Simulation summary

Calculations on Ti₃NbZr₂Ge₂Si [Amm2] with DFT (PBEsol) yield a ΔEf of -0.80 eV per atom.
Calculations on the (001) face of Pd₂Pt₈Rh [C2/m] (11.9 Å film) with r2SCAN meta-GGA yield a D(E) averaged from about 0.2 eV below to about 0.2 eV above EF of 1.734 states/eV per atom.
Calculations on Zn₃Zr₂Hf [P4/mmm] with DFT (PBEsol) (remark: without LO-TO splitting) yield a maximum zone-center phonon frequency (no LO-TO splitting) of 199 cm⁻¹.
Calculations on a neutral H interstitial in SrZn3Ga9 [P-1] (26-atom cell, from the pure elements) with DFT (PBEsol) yield a formation energy E_f of 0.27 eV.
Calculations on Nb₂ScSi₂ [P4/mbm] with SevenNet-l3i5 (machine-learned potential) (remark: without LO-TO splitting) yield a maximum zone-center phonon frequency (no LO-TO splitting) of 420 cm⁻¹.
With BEEF-vdW, we obtain for AlNb₄C₂P [P6̄m2] (remark: doubtful: it includes the strain energy of another functional's geometry) a ΔEf of -0.69 eV per atom.
With HSE06 hybrid DFT, we obtain for a neutral palladium vacancy in PdTi₄S₈ [F4̄3m] (52-atom cell, from the pure elements) (remark: doubtful: it includes the strain energy of another functional's geometry) a formation energy E_f of 0.12 eV.
Calculations on ReMg₇P₄N₁₂ [P1] (close pair) with PBEsol0 (remark: doubtful: it includes the strain energy of another functional's geometry) yield a pair association energy (negative favors association) of -1.559 eV.
With HSE12s, we obtain for the (010) surface of In2ZrF6 [C2/m] (7.7 Å film) a calculated direct band gap of 4.351 eV.
With r²SCAN+SOC, we obtain for the (100) face of TiNb₃Hf₂C₆ [C2/m] (4.8 Å film) a calculated band gap Eg of 0.00 eV.
With DD-RSH-CAM, we obtain for neutral interstitial magnesium in ZnMg₂O₃ [Ama2] (24-atom cell) a calculated maximum bandgap in the neighbourhood of the Fermi energy of 4.992 eV and a calculated energy gap between occupied and unoccupied states of 4.992 eV.
Calculations on Al₂CoPt₃Pd₃ [Cm] with EAM (force field) (remark: doubtful: it relaxed to a cell whose proportions differ from the given one's by over 8%) yield a θD from elastic constants of 299.9 K.